At the HSE06 level, Y4N2Te3 in C2/m shows a calculated VBM–CBM gap of 1.15 eV.
At the HSE06 level, Hf2GeO6 in C2/c shows a calculated VBM–CBM gap of 5.58 eV.
At the HSE06 level, K2LiGdH6 in Fm-3m shows a calculated VBM–CBM gap of 3.16 eV.
According to HSEsol, Al3Si2C2N3 in R3m has a calculated VBM–CBM gap of 3.89 eV.
At the HSE06 level, MgNi2As2 in I4/mmm shows a calculated VBM–CBM gap of 0.00 eV.
At the HSE06 level, KHC2O in P-1 shows a calculated VBM–CBM gap of 0.15 eV.
At the HSE06 level, Si4N5 in C2/m shows a calculated VBM–CBM gap of 3.83 eV.
According to r2SCAN+rVV10, La5Ag2Sb in I4/mcm has a calculated VBM–CBM gap of 0.00 eV.
At the HSE06 level, Cs3GdLu2O6 in P63/mcm shows a calculated VBM–CBM gap of 3.97 eV.
At the HSE06 level, Mg2SiS2O6F8 in C2/m shows a calculated VBM–CBM gap of 8.36 eV.
At the DD-r2SCANH with spin-orbit coupling level, Cd7Zn2(OH)Se2S6Cl in P21/m shows a calculated VBM–CBM gap of 2.79 eV.
At the r2SCAN+rVV10 level, SbSe2 in C2/m shows a calculated VBM–CBM gap of 0.85 eV.